Simulation summary

[r2SCAN+rVV10] I41/amd WB(001) on P63/mmc Ru(10-10): work of separation = 5.31 J/m², shortest distance across = 1.98 Å, contact potential = -0.191 eV
[HSE06+SOC] In0.625Ga0.375As/In0.4375Al0.5625As0.4375P0.5625 on In0.375Al0.625As(001): electron barrier from the first layer into the second = 0.756 eV, hole barrier from the first layer into the second = 0.565 eV, calculated first layer's gap = 0.557 eV, calculated second layer's gap = 1.88 eV
[r2SCAN+rVV10] P42/mnm RuO2(100) on P63/mmc Ta2AlC(0001), fit 2: work of separation = 5.30 J/m², shortest distance across = 1.93 Å, contact potential = 0.638 eV
[r2SCAN+rVV10] R-3 Ba2BiSbO6(0001) on P-3m1 HfS2(0001): work of separation = 0.305 J/m², shortest distance across = 3.23 Å, interface dipole = -1.12 eV
[r2SCAN] C54 titanium digermanide in #70: density = 6.76 g/cm³, energy above competing phases = 48 meV/atom, cohesive energy = 4.54 eV/atom, states at Fermi level = 0.33 per eV per atom; vs experimental value: density = 6.69 g/cm³ (TiSi2 type, X-ray)
[r2SCAN+rVV10] Ta(110) on KBr(001) (rock salt structure) (remark: this method failed a lab check: a work of adhesion's change between two substrates): work of separation = 0.440 J/m², work of adhesion (at most twice the metal's surface energy) = 0.442 J/m², contact angle = 148 degrees
[r2SCAN+rVV10 with HSE06 band edges] cubic PbS(111)/orthorhombic K2S3(110) heterojunction: valence offset (film less substrate) = 0.579 eV, conduction offset (film less substrate) = -1.34 eV
[r2SCAN+rVV10 with HSE06 band edges] cubic Co3O4(110)/tetragonal SnO2(100) heterojunction: valence offset (film less substrate) = 1.20 eV, conduction offset (film less substrate) = 1.55 eV
[r2SCAN+rVV10] cubic CdSe(110) with a tetragonal TiAlN2(110) [rock salt (100)] overlayer, fit 2 (remark: this method failed a lab check: work of separation): work of separation = 0.633 J/m²
[r2SCAN+rVV10 with HSE06 band edges] bilayer with MoSeS on top of Mo0.75W0.25S2 (remark: this method failed a lab check: barrier for holes): hole barrier from the lower sheet into the upper = 0.131 eV
[r2SCAN+rVV10 with HSE06 band edges] orthorhombic GeSe(001)/tetragonal AlInP2(001) [zincblende (100)] heterojunction: valence offset (film less substrate) = 0.315 eV, conduction offset (film less substrate) = -0.540 eV
[r2SCAN+rVV10] hexagonal YSF(0001) with a face-centered cubic Pt(111) overlayer, fit 2 (remark: this method failed a lab check: work of separation): work of separation = 0.544 J/m²
[r2SCAN+rVV10] ζ-Fe2N-type W2C(010) with a body-centered cubic Na(110) overlayer: work of separation = 1.92 J/m², shortest distance across = 2.50 Å
[r2SCAN+rVV10 with HSE06 band edges] bilayer with WSTe on top of MoSi2N4: electron barrier from the lower sheet into the upper = 0.664 eV
[r2SCAN+rVV10] CrVO4-type InVO4(001) with a cubic LuS(100) overlayer: shortest distance across = 2.03 Å, interface dipole = -1.71 eV
[r2SCAN+rVV10 with HSE06 band edges] M-GdNbO4(010)/β-ZrMo2O8(11-1) heterojunction (remark: 4f levels left out): valence offset (film less substrate) = 0.538 eV, conduction offset (film less substrate) = 1.40 eV